DFT results

1. CdO (Fm-3m), -1% biaxial strain in the (110) plane: r2SCAN-L D(E) averaged from about 0.2 eV below to about 0.2 eV above EF 0.160 states/eV per atom, mean Fermi speed 1.958 10⁵ m/s, total energy per atom referenced to zero strain 1.838 meV atom⁻¹, direction-averaged in-plane stress σip (positive for tension) -2.060 GPa